Ru(CH2CHCH2)2* dissociation into Ru(CH2CHCH2)* and CH2CHCH2* on Ru(0001) by RPBE//rev-vdW-DF2 (remark: close to its periodic image, so may depend on the cell's size) => activation barrier from the adsorbed reactant 0.38 eV
an extra Ge atom in amorphous TiO2, charge +4, mean over cells' lowest sites by r2SCAN (remark: this method missed its lab check; a learned potential made the glass) => distance from Ge to its nearest atom 1.78 Å
antipolar orthorhombic (Pbca) ZrO2 with La on 3.12% of the cation sites and Cl on 1.56% of the anion sites, stress-free, one quasi-random Zr31LaO63Cl cell by r2SCAN+rVV10 => volume per cation site 34.27 Å³
W/o-Hf0.5Zr0.5O2/W stack in short circuit ((001)-oriented Pca2_1 film, (110)-oriented metal), N = 8 cation planes, ordered solid solution, bcc W coherently strained to the film, abrupt single-domain slab, P measured from cubic Fm-3m fluorite, one monolayer of Ta in place of the top electrode's first plane by PBEsol with a finer k-mesh on r2SCAN+rVV10 geometries (remark: not checked against measurements) => energy difference between the polarities (polarized up minus down) 0.56 J/m²
interstitial zinc near the interface between amorphous HfO2 and the underlying amorphous InGaZn4O7, 3.9 Å into the amorphous InGaZn4O7 from interface 2, bonded to 4 O at charge +2, Fermi level at the VBM of amorphous InGaZn4O7, against hcp Zn by r2SCAN (remark: one site in one model; the defect moves or rebonds away from this site; not checked against measurements) => formation energy (charge +2) -3.81 eV
H-covered Ge(111) with one adatom bound to each topmost Ge, etch step (*Ge)SiH2F → *GeH + SiHF(g) (SiHF leaving), in-plane cell area of 1.25 nm² by HSE06-D3(BJ)//r2SCAN+rVV10 (remark: r2SCAN+rVV10 missed its lab check on barriers; the products lie above the transition state; the saddle covers only part of the step) => activation barrier 2.05 eV, overall barrier (largest rise from any state to a later one, desorption included) 2.70 eV
a-Si2N2O with coverages of 1.7 nm⁻² for NH2, 3.4 nm⁻² for OH and 3.4 nm⁻² for NH, etch step (*N)(*O)2SiF + HF(g) → (*N)(*O)SiF2 + *OH (HF breaking the Si-O back bond), at the reacting Si, whose initial neighbours F, O, O and N sit at 1.59, 1.62, 1.62 and 1.70 Å, with cleavage of the 1.62 Å bond, lateral cell area 1.18 nm² by rev-vdW-DF2//r2SCAN+rVV10 (remark: not checked against measurements; its edge-sharing tetrahedra may be unusually reactive; one patch of a glass that a learned potential made; one site of one small amorphous model; the surface is metastable, as it has a lower form) => reaction energy (from the separated reactants to the product) -0.34 eV
reaction Sc(acac)3* → Sc(acac)2* + acac* on Al/Sc-terminated Al3Sc(111) precovered with 15.3 Al per nm², 2.03 nm² cell, acac: acetylacetonate by RPBE//rev-vdW-DF2 (remark: the barrier may be far too high, as the path may not begin at the reactant's lowest pose; the surface itself rearranges; DFT didn't follow the whole path) => energy of the transition state relative to the gas-phase reactant 1.35 eV
freestanding Hf0.5Zr0.5O2 membrane with (011) faces and 8 cation layers, derived from the monoclinic P21/c polymorph, layered Hf/Zr ordering, 1 adsorbed HCl per face, 38 Å² surface cell by r2SCAN on r2SCAN+rVV10 geometries (remark: not checked against measurements; sensitive to the arrangement of H) => magnitude of the difference between its faces' vacuum levels 0.09 eV
uncovered (111) face of iridium, C atom (in C2H6N; bonded to 3 H and N; one of 4 alike) of the adsorbed product of the step Ti(NMe2)3* → Ti(NMe2)2* + NMe2* (earlier: Ti(NMe2)4 dissociates at its bond to NMe2), surface concentration Γ = 0.98 nm⁻² by RPBE ΔSCF on r2SCAN+rVV10 geometries (remark: not checked against measurements; the product may have lower forms) => core-level C 1s binding-energy shift (relative to C bonded to 3 H and N in gaseous Ti(NMe2)4, a mean over 8 such atoms, after adding the adsorbate-free surface's work function) -0.54 eV
clean Co(0001) single-crystal surface, ordered monolayer of the carboxylic acid C12H24O3 (R-COOH → RCOO* + ½ H2, R = 11-hydroxyundecyl), grafting density 5.44 molecules/nm², 2 per simulation cell by optB88-vdW on rev-vdW-DF2 geometries (remark: not checked against measurements) => reaction energy per molecule (from the uncoated surface and the gas, negative if favourable) -2.55 eV
zinc-blende indium phosphide, Re at the In position, total magnetic moment 1 μB for q = +1 and 0 μB for q = 0 by r2SCAN (remark: such values missed their lab check) => relaxation energy (charge +1, from the geometry of charge 0) 0.09 eV, Huang Rhys factor (charge +1, from the geometry of charge 0) 4.0, effective phonon energy (charge +1, along the +1/0 configuration coordinate) 17 meV, relaxation energy (charge 0, from the geometry of charge +1) 0.09 eV, Huang Rhys factor (charge 0, from the geometry of charge +1) 4.1, effective phonon energy (charge 0, along the +1/0 configuration coordinate) 18 meV
a 5-layer stack of H-MoTe2 in AbA BcB CaC BcB AbA stacking, sites lettered from the bottom, anions in capitals by LDA (remark: not checked against measurements) => valence band maximum relative to the vacuum above -4.901 eV, conduction band minimum relative to the vacuum above -4.141 eV
the gas-phase ligand exchange Co(CH2CHCH2)(CO)3 + Al(C2H5)3 → Co(C2H5)(CO)3 + Al(CH2CHCH2)(C2H5)2 by PW6B95-D3(BJ)//ωB97X-D3(BJ) (remark: not checked against measurements; a lower saddle may exist) => transition-state enthalpy at 298 K (relative to the separated reactants, singlet path, step 2 of 2) 41.0 kJ/mol
aqueous-phase hydrolysis of the Si-Ge linkage by water in the Si(OH)F2-GeH3 cluster representing SiGe, associative route in pure H₂O, 3 explicit waters in addition to the reactants by LC-ωPBE-D3(BJ)/SMD//B3LYP-D4 (remark: this method missed its lab check; in ωB97M-V/SMD it lies below a neighboring minimum, so is no barrier from that side) => Gibbs energy of the third transition state relative to the separated reactants (2 H transfers, 25 °C) 64.2 kJ/mol
Ag/Rh(100), single adatom at a close-packed step by transition-state theory on PBEsol (remark: the same calculation in r2SCAN+rVV10 missed its lab check on barriers) => rate per path of hopping along the step's foot (25 °C) 6.8e+06 s⁻¹, rate per path of hopping along the step's foot (100 °C) 9.1e+07 s⁻¹, rate per path of hopping along the step's foot (250 °C) 1.8e+09 s⁻¹, rate per path of hopping along the step's foot (400 °C) 9e+09 s⁻¹
Mo/o-ZrO2/Mo stack in short circuit ((001)-oriented Pca2_1 film, (110)-oriented metal), 8 cation planes thick, bcc Mo strained to fit the film, abrupt single-domain model, polarization counted from cubic fluorite, with 1/2 O removed for each outermost cation at its top interface, polarized away from the top interface by TASK on r2SCAN+rVV10 geometries (remark: the same calculation in HSE06 missed its lab check) => electron barrier (interface that the polarization points away from) 1.61 eV, electron barrier (interface that the polarization points toward) 1.69 eV, hole barrier (interface that the polarization points away from) 3.51 eV, hole barrier (interface that the polarization points toward) 3.43 eV
4H-SiC (space group P63mc), P on C's site next to interstitial O, 4H polytype, charge 0, spin 1/2, on the quasi-cubic site of C, about C1 symmetry, nucleus: C with 4 Si at 1.87 to 1.89 Å, 4.44 Å from the atom with the most spin by PBEsol on HSE06 geometries (remark: this charge is never the stable one; probably depends on the cell's size; sensitive to the k-mesh) => isotropic ¹³C hyperfine coupling a 32.7 MHz, axial ¹³C hyperfine coupling b (A∥ = a + 2b) 0.48 MHz, net spin on the atom (in its Voronoi cell) 0.011 electrons
inverse spinel zinc orthostannate (space group #91), As at the Sn position by r2SCAN => Bader charge of the As atom (defect charge +1) 2.79 e
surfaceward diffusion of B at C49-TiSi2(021) (Si termination), axes a < c < b, 1.2 B atoms/nm², from its most stable site 2.37 to 4.73 Å deep to that up to 2.37 Å deep by RPBE + harmonic transition-state theory on rescaled rev-vdW-DF2 geometries and vibrations (remark: not checked against measurements; the real surface would probably be partly covered by its own adatoms; a host atom moved far off its site; the saddle leads to a state with a displaced host atom) => log10 of the rate constant in s⁻¹ (200 °C) 0.7, log10 of the rate constant in s⁻¹ (300 °C) 2.8, log10 of the rate constant in s⁻¹ (400 °C) 4.3
a single C adatom on Au(111) by PBEsol (remark: the same calculation in r2SCAN+rVV10 missed its lab check on barriers) => hopping diffusion barrier in the easiest direction 0.561 eV
α-quartz SiO2(10-10) with 7.6 vicinal silanols per nm², ordered monolayer of the aminosilane C12H29NSi (O-H* + R-SiMe2(NMe2) → O-SiMe2R* + HNMe2, R = octyl), grafting density 2.55 molecules/nm², 2 per simulation cell by rev-vdW-DF2 (remark: not checked against measurements) => reaction energy per molecule (from the uncoated surface and the gas, negative if favourable) -1.11 eV, reaction energy per area (from the uncoated surface and the gas, negative if favourable) -2.8 eV/nm²
cubic WN (tungsten mononitride) (space group #221), Sb at the N position, Δμ_i ≤ 0 and vacancy E_f ≥ 0 as the only bounds on the rich limits, no limits from other compounds by optB86b-vdW on r2SCAN geometries (remark: not checked against measurements) => solution energy (W-rich, Sb from bulk Sb) 6.39 eV, solution energy (N-rich, Sb from bulk Sb) 7.47 eV
tetragonal BaTiO3 (space group P4mm), Mn on Ti's site by HSE06 (remark: the perfect host is probably unstable at 0 K) => distance from the Mn atom to its nearest neighbour, O (charge +1) 1.80 Å, displacement of the Mn atom from the lattice site (charge +1) 0.12 Å, distance from the Mn atom to its nearest neighbour, O (charge 0) 1.79 Å, displacement of the Mn atom from the lattice site (charge 0) 0.09 Å, distance from the Mn atom to its nearest neighbour, O (charge -1) 1.95 Å, displacement of the Mn atom from the lattice site (charge -1) 0.09 Å